First-principles data

orthorhombic Ta<sub>3</sub>BSb (Cmcm) (spin-restricted) was studied in r²SCAN+rVV10, where its formation energy per atom equals -0.39 eV/atom.
Within r²SCAN, the (021) surface plane of orthorhombic magnesium sulphate (Pnma) is found to have an ionisation energy of 7.96 eV.
monoclinic NiSn<sub>17</sub>OSe<sub>35</sub> (Cm) was studied in r²SCAN+rVV10, where its density ρ equals 5.81 g/cm3, its formation energy with respect to competing phases equals 41 meV per atom and its E<sub>coh</sub> equals 3.42 eV/atom.
Within HSE (33% exact exchange) defect energies in mass action, ZnTe doped to 10^19.2 cm⁻³ with arsenic, grown at 900 °C in 10^0 bar of hydrogen with the anion chemical potential a fraction 0.1 of the way from the anion-poor to the anion-rich limit, and subsequently annealed at 375 °C is found to have a log₁₀ of the free-hole density n<sub>h</sub> in cm⁻³ of 19.17, a log10 of the compensating charge density in e/cm³ of 17.91 and a dopant supersaturation of -0.137 eV.
Within r²SCAN+rVV10, monoclinic NiPtO<sub>4</sub> (P2/c) is found to have a cell volume per atom of 10.6 Å^3/atom.
monoclinic BaSnS<sub>2</sub> (P2<sub>1</sub>/m) was studied in vdW-DF-cx, where its magnetic moment per atom equals 0.00 μB/atom.
Within r²SCAN, the H interstitial in hexagonal YMgNi (P-62m) is found to have a single-atom hydrogen binding energy in the host of 0.77 eV, a change in cell volume induced by one extra hydrogen atom of 2.4 Å^3 and a ΔM<sub>tot</sub> of the cell on adding one H atom of 0.00 Bohr magnetons.
Within r²SCAN, Si: the Si(001) surface with 2 N and 2 H added, structure bec6ad is found to have an energy relative to the starting structure of -0.24 eV.
The (001) surface plane of tetragonal Rh<sub>2</sub>GaTe (P4/nmm) was studied in PET-MAD, on a structure that it relaxed and DFT didn't, where its MLIP adsorption energy E<sub>ads</sub> of O at the MLIP-relaxed geometry equals 2.33 eV, its ΔE<sub>ads</sub> of OH (ML potential for both geometry optimisation and energy) equals 1.37 eV and its ΔE<sub>ads</sub>(O) − ΔE<sub>ads</sub>(OH) (MLIP energies, MLIP-relaxed geometry) equals 0.96 eV.
Within r²SCAN, CdRh2O4 (Fd-3m) is found to have a cell volume per atom of 12.2 Å^3/atom.
Within GGA-PBE, cubic Pd<sub>2</sub>CuSb (Fm-3m) is found to have a formation energy per atom of -0.29 eV/atom.
Within r²SCAN+rVV10, B19 MoPt is found to have a formation energy per atom of -0.35 eV/atom.
Within r²SCAN+rVV10, the (110) surface plane of cubic Ba<sub>3</sub>SbO (Pm-3m) is found to have a work function φ of 2.60 eV.
SmCdSn (P-62m) was studied in r²SCAN, where its density ρ equals 8.07 g/cm3, its formation energy with respect to competing phases equals 73 meV per atom and its DOS at E<sub>F</sub> equals 0.74 per eV per atom.
Within r²SCAN, interstitial He in CaMgSi2O6 (P-1) is found to have a single-atom helium binding energy in the host of -0.82 eV, a change in cell volume induced by one extra helium atom of 2.9 Å^3 and a ΔM<sub>tot</sub> of the cell on adding one He atom of 0.00 Bohr magnetons.
Within HSE06+D3, tetragonal CdGaAlTe<sub>4</sub> (I-4) is found to have a magnetic moment per atom of 0.00 μB/atom.
Within GGA-PBE, the (111) surface plane of C15 LaRu<sub>2</sub> (alternate slab termination) is found to have an E<sub>surf</sub> of 1.34 J/m2.
YCuPb (F-43m) was studied in r²SCAN, where its cell volume per atom equals 23.2 Å^3/atom.
tetragonal Pt<sub>5</sub>Si<sub>2</sub> (I4/mcm) was studied in r²SCAN, where its formation energy per atom equals -0.59 eV/atom.
Within r²SCAN, the (10-10) surface plane of hexagonal La<sub>3</sub>CuGeS<sub>7</sub> (P6<sub>3</sub>) is found to have an ionisation energy of 5.65 eV.
MgAu9 (P-3m1) was studied in r²SCAN, where its density ρ equals 17.09 g/cm3, its formation energy with respect to competing phases equals 12 meV per atom, its E<sub>coh</sub> equals 3.41 eV/atom and its DOS at E<sub>F</sub> equals 0.27 per eV per atom.
A native H interstitial in trigonal ZnHTe (P3m1) was studied in the study of a defect (r²SCAN, against HSE06's band edges), where its formation energy of the defect with the Fermi level at mid-gap, under growth conditions that favour it equals 1.05 eV.
The (001) surface plane of monoclinic Pb<sub>5</sub>Sn<sub>4</sub>Te<sub>10</sub> (C2/m) was studied in r²SCAN, where its work function φ equals 5.31 eV.
Within r²SCAN, hexagonal Ba<sub>3</sub>W<sub>2</sub>O<sub>9</sub> (P6<sub>3</sub>/mmc) is found to have a magnetic moment per atom of 0.00 μB/atom.